| Crystal | Space group | System | Theory | Remark | Result |
|---|---|---|---|---|---|
| monoclinic Al1 Ga4 In1 Sb6 | Cm | biaxially strained by -3% in the (001) plane | PET-OMat-S (machine-learned potential) | - | E_strain 14.55 meV atom⁻¹; average in-plane stress (tensile positive) -2.563 GPa |
| hexagonal La1 Li4 Rb1 | P6/mmm | -3% uniaxial deformation along [0001], cell otherwise fixed | MACE-MPA-0 (machine-learned potential) | doubtful: it relaxed to a cell whose proportions differ from the given one's by over 8% | E_strain 1.369 meV atom⁻¹; uniaxial normal stress (compression negative) -0.389 GPa |
| vacancy-ordered double perovskite Cs2PtI6 | - | biaxially strained by -1.2% in the (001) plane | SevenNet-l3i5+D3(BJ) (machine-learned potential) | - | E_strain 0.497 meV atom⁻¹; average in-plane stress (tensile positive) -0.171 GPa |
| Hf3ZrO8 | P-42m | +0.5% uniaxial strain along [001] | GGA-PBE | - | E_strain 0.165 meV atom⁻¹; uniaxial normal stress (compression negative) 1.282 GPa |
| W2SSe3 | P3m1 | -1.5% uniaxial strain along [1-100] | GFN1-xTB (tight binding) | - | E_strain 2.453 meV atom⁻¹; uniaxial normal stress (compression negative) -2.911 GPa |
| hexagonal Ni6 Si6 Zr1 | P6/mmm | +1.5% uniaxial deformation along [0001], cell otherwise fixed | PET-OMat-S (machine-learned potential) | - | E_strain 3.309 meV atom⁻¹; uniaxial normal stress (compression negative) 5.738 GPa |
| Hf2P3I3 | Pm | +1% biaxial strain in the (001) plane | rev-vdW-DF2 | - | E_strain 1.171 meV atom⁻¹; average in-plane stress (tensile positive) 0.591 GPa |
| LT-TiPtGe | - | (111) biaxial strain, ε_∥ = +1%, ε_⊥ = 0 | r²SCAN | - | E_strain 4.199 meV atom⁻¹; average in-plane stress (tensile positive) 3.748 GPa |
| IrPtSi2 | P21/m | +1.5% biaxial strain in the (010) plane, other dimensions held | PET-MAD-S 1.6 (machine-learned potential) | - | E_strain 8.861 meV atom⁻¹; average in-plane stress (tensile positive) 6.286 GPa |
| rhombohedral Pb1 Si6 Sn1 | R3m | biaxially strained by -0.5% in the (0001) plane | optB88-vdW | - | E_strain 0.575 meV atom⁻¹; average in-plane stress (tensile positive) -0.772 GPa |
| CsSnI2Br perovskite | P4/mmm | +1.5% uniaxial deformation along [100], cell otherwise fixed | PET-MAD-S 1.6 (machine-learned potential) | - | E_strain 1.217 meV atom⁻¹; uniaxial normal stress (compression negative) 0.550 GPa |
| orthorhombic Ge1 Ru2 Si1 Y2 | Pmn2_1 | under uniaxial strain of +0.5% in the [100] direction | PET-OMat-S (machine-learned potential) | - | E_strain 0.161 meV atom⁻¹; uniaxial normal stress (compression negative) 0.557 GPa |
| rhombohedral ordered W0.5Mo0.5 | R3 | biaxially strained by -2.4% in the (10-10) plane | MACE-MPA-0 (machine-learned potential) | - | E_strain 15.08 meV atom⁻¹; average in-plane stress (tensile positive) -7.018 GPa |
| trigonal C2 Si1 W1 | P3m1 | (0001) biaxial strain, ε_∥ = -3.6%, ε_⊥ = 0 | SevenNet-l3i5 (machine-learned potential) | - | E_strain 68.36 meV atom⁻¹; average in-plane stress (tensile positive) -28.22 GPa |
| tetragonal Au1 Pt1 | P4/mmm | (110) biaxial strain, ε_∥ = +1%, ε_⊥ = 0 | EAM (force field) | - | E_strain 5.368 meV atom⁻¹; average in-plane stress (tensile positive) 4.005 GPa |
| trigonal Mo1 S1 Te1 | P-3m1 | (0001) biaxial strain, ε_∥ = +3%, ε_⊥ = 0 | PBE+D3(BJ) | - | E_strain 22.64 meV atom⁻¹; average in-plane stress (tensile positive) 5.647 GPa |